At the DFT (r2SCAN) level, Heusler Cu2ZrIn (r2SCAN lattice parameters and atomic positions) shows a v_F (Fermi-surface average) of 7.30 ×10⁵ m/s.
At the r²SCAN + SOC level, LaMo6S8 (R-3) (r2SCAN structure) shows a v_F (Fermi-surface average) of 1.61 ×10⁵ m/s.